1. Be$_4$FeSi (F$\bar{4}$3m, No. 216): GGA-PBEsol modulus of rigidity (Hill average) 164.8 GPa, Hill Young's modulus E$_H$ 379.9 GPa, elastic stiffness constant C$_{11}$ 435.3 GPa, elastic stiffness constant C$_{12}$ 55.85 GPa
2. RuPtNiAl$_3$(110) surface (P4mm, No. 99), film 8.6 angstroms in thickness: HSE06 work function Φ 4.9 eV